DFT results

compound & symmetry & system & theory & remark & result & lab value \\
\hline
Pt$_4$Co(110) surface & I4/m & 4.3 Å thick film & PBEsol & - & workfunction 5.60 eV & - \\
Zn$_2$MgTe$_3$(010) surface & Cc & 13.2 Å thick film & optPBE-vdW & - & electron affinity χ 3.69 eV & - \\
Y$_4$PSe$_2$S & P2/m & - & r2SCAN & - & lattice constant a 6.916 Å; b-axis length 3.997 Å; unit-cell parameter c 7.051 Å & - \\
Pb$_4$BaSe$_5$ & Immm & - & HSE06 & - & calculated E$_g$^dir 1.522 eV & - \\
silicon dioxide & Ibam & substitutional vanadium impurity at the silicon site (site 2 of 2), sublattice concentration 1/12 & M05-2X & - & calculated widest DOS gap near the Fermi level E$_F$ 8.028 eV; calculated HOMO-LUMO gap 8.028 eV; net magnetic moment of the simulation cell (spin only) 1 μ_B; largest local magnetic moment (spin contribution) 0.918 μ_B & undoped SiO2 (hexagonal, P3121): band gap = 8.9 eV (direct) \\
HgIn$_4$Te$_3$ & P2/c & substitutional arsenic impurity at the tellurium site (site 2 of 3), sublattice concentration 1/12 & r2SCAN+SOC & doubtful: it includes the strain energy of another functional's geometry & ΔE$_{sub}$ 0.59 eV & - \\
Au$_3$TiMg$_2$(101) surface & P4/mmm & 6.0 Å thick film & r2SCAN & - & workfunction 3.84 eV & - \\
GaMg(11$\bar{2}$0) surface & P$\bar{6}$m2 & 6.3 Å thick film & r2SCAN & doubtful & density of states within about 0.2 eV of the Fermi energy 0.407 states/eV per atom & - \\
Ca$_8$Sr$_4$Ba(110) surface & C2/m & 10.3 Å thick film & optB88-vdW & - & workfunction 2.67 eV & - \\
TiFe2Al5 & I4/mmm & (100) surface, 5.9 Å film & HSE06 & - & calculated band gap E$_g$ 0.00 eV & - \\
In$_6$Zr$_5$Y(001) surface & Immm & 20.0 Å thick film & HSE06 & - & calculated band gap E$_g$ 0.00 eV & - \\
Co$_2$Ge$_3$(010) surface & C2/c & 7.4 Å thick film & HSE06 & doubtful: it includes the strain energy of another functional's geometry & surface energy 1.20 J/m2 & - \\
MgV4O10 & Amm2 & Ti substituting for V (9-fold site), 1 in 12 & PBEsol & - & density of states within about 0.4 eV of the Fermi energy 0.214 states/eV per atom; spin polarisation in the vicinity of the Fermi level 76.71 %; net magnetic moment of the simulation cell (spin only) 5 μ_B; largest local magnetic moment (spin contribution) 0.525 μ_B & - \\
paramelaconite (Cu$_4$O$_3$) & - & substitutional sulfur impurity at the copper site (2-fold site), sublattice concentration 1/16 & PBEsol & doubtful: it relaxed to a cell whose proportions differ from the given one's by over 8% & density of states within about 0.4 eV of the Fermi energy 0.505 states/eV per atom; spin polarisation in the vicinity of the Fermi level 1.32 %; net magnetic moment of the simulation cell (spin only) 1.191 μ_B; largest local magnetic moment (spin contribution) 0.310 μ_B & - \\
MoNiCu & P-6m2 & (11-20) surface, 4.1 Å film & PBEsol & - & workfunction 5.08 eV & - \\
PtHfSi & P2$_1$/m & - & HSE06 & - & calculated band gap E$_g$ 0.00 eV & - \\
ordered GaSe$_{0.5}$S$_{0.5}$ & - & sheet & LDA & - & calculated band gap E$_g$ 2.16 eV & - \\
Sr2Pd3ZnSi4 & C222 & Ga substituting for Si (site 3 of 3), 1 in 12 & HISS & - & density of states within about 0.4 eV of the Fermi energy 0.316 states/eV per atom & - \\
VNbTa$_3$(100) surface & C2/m & 6.6 Å thick film & r2SCAN & - & density of states within about 0.2 eV of the Fermi energy 1.399 states/eV per atom & - \\
Be$_2$RbF$_5$ & C2 & - & HSE06 & - & lattice constant a 8.204 Å; b-axis length 4.602 Å; angle β between the conventional lattice vectors a and c 93.19 degrees & - \\
GaTa$_4$GeC$_2$(11$\bar{2}$0) surface & P$\bar{6}$m2 & 6.3 Å thick film & SevenNet-l3i5 (machine-learned potential) & - & surface energy 2.09 J/m2 & - \\
Mo$_2$WTa$_2$ & Fmm2 & - & r2SCAN+SOC & - & density of states within about 0.2 eV of the Fermi energy 0.563 states/eV per atom & - \\
silver orthoarsenate & P$\bar{4}$3n & substitutional tantalum impurity at the arsenic site, 12.5% Ta doping & PBEsol & - & density of states within about 0.4 eV of the Fermi energy 0.310 states/eV per atom & - \\
chalcopyrite ZnSnAs2 & I-42d & Hf substituting for Zn, 1 in 8 & r2SCAN+rVV10 & - & calculated widest DOS gap near the Fermi level E$_F$ 0.489 eV; calculated HOMO-LUMO gap 0.000 eV & undoped ZnSnAs2 (I-42d): band gap = 0.67 eV \\